Computed values

| Crystal | Case | Functional | Remark | ΔE$_{B}$(Ga 2p) with respect to the pristine-film Ga average [eV] |
|---|---|---|---|---|
| amorphous InGaZnO4 of low density (5.24 g/cm³) | Ga atom (neighbours O at 1.89, 1.89, 1.97 and 2.01 Å; H at 1.62 Å; nearest metal Zn at 2.93 Å; 1.62 Å from the defect) at interstitial H (charge -1; as H on metal; nearest metals Ga at 1.6 Å, Zn at 2.4 Å, Zn at 2.4 Å, Zn at 2.8 Å and In at 3.0 Å) | r2SCAN ΔSCF | not checked against measurements; a learned potential made the glass; usually not the lowest form at this charge; without the cell's charged background, about 0.2 eV higher per unit of positive charge | -0.61 |